Simulation summary

Hf2TeSe in Pc
functional: RPA@r2SCAN
formation energy referenced to the I41md phases of HfSe and HfTe: 76.80 meV per atom